DFT results

Crystal, Space group, Case, Functional, Remark, Result
Zn4SeS3, P-43m, "platinum-for-zinc substitution (Pt_Zn), ordered alloy", DD-RSH-CAM, -, emission linewidth at 300 K for hole capture by the -1 charge state 0.45 eV
InAl3As4 (indium aluminum arsenide), P-43m, "molybdenum-for-aluminum substitution (Mo_Al), ordered alloy", DD-RSH-CAM, -, emission bandwidth at 300 K for electron capture by a center of charge +1 0.26 eV
Al8SbAs7, F-43m, "tungsten interstitial defect (W_i), ordered alloy", DD-RSH-CAM, a lower state may be missing; this method missed its lab check on levels, emission linewidth at 300 K for hole capture by the 0 charge state 0.22 eV
MgAl2O4 spinel, Fd-3m, Ir on Mg's site, DD-RSH-CAM, -, emission bandwidth at 300 K for electron capture by a center of charge +1 0.87 eV
GaAl3P4 (gallium aluminum phosphide), P-43m, "ruthenium-for-aluminum substitution (Ru_Al), ordered alloy", HSE06, -, emission bandwidth at 300 K for electron capture by a center of charge +1 0.27 eV
Al2SbAs, P-4m2, "manganese-for-aluminum substitution (Mn_Al), ordered alloy", HSE06, this method missed its lab check on levels, emission bandwidth at 300 K for electron capture by a center of charge 0 0.24 eV
InAlP2 (indium aluminum phosphide), P-4m2, boron-for-phosphorus substitution (B_P), HSE06, -, emission bandwidth at 300 K for electron capture by a center of charge -1 0.32 eV